Calculated properties

LaRhP in P-6m2 / DFT (PBEsol) (remark: without LO-TO splitting) / highest-frequency Γ mode without LO–TO splitting 318 cm⁻¹
tetragonal AgCu5 in P4/mmm / HISS (remark: without LO-TO splitting) / highest-frequency Γ mode without LO–TO splitting 226 cm⁻¹
tetragonal ordered Mg0.5Zn0.5Lu in P4/mmm, constrained to the MgLa2Zn lattice / vdW-DF2 (remark: without LO-TO splitting) / highest-frequency Γ mode without LO–TO splitting 136 cm⁻¹
rhombohedral ordered In0.6Ga0.4As0.8Sb0.2 in R3m, +2% biaxial (0001) strain at constant perpendicular cell length / DFT (PBEsol) (remark: without LO-TO splitting) / highest-frequency Γ mode without LO–TO splitting 243 cm⁻¹
rhombohedral Cd3Be2Se2Te3 in R3m / r2SCAN meta-GGA (remark: without LO-TO splitting) / highest-frequency Γ mode without LO–TO splitting 494 cm⁻¹
orthorhombic Ba2CdO3 in Immm / MACE-MPA-0 (machine-learned potential) (remark: without LO-TO splitting) / highest-frequency Γ mode without LO–TO splitting 454 cm⁻¹
tetragonal CaMg2Cd3 in P4/mmm / optPBE-vdW (remark: without LO-TO splitting) / highest-frequency Γ mode without LO–TO splitting 182 cm⁻¹
trigonal ordered MgPbS0.5Se1.5 in P3m1, constrained to the Mg2Hg2SSe3 lattice / HSE06 hybrid DFT (remark: without LO-TO splitting) / highest-frequency Γ mode without LO–TO splitting 412 cm⁻¹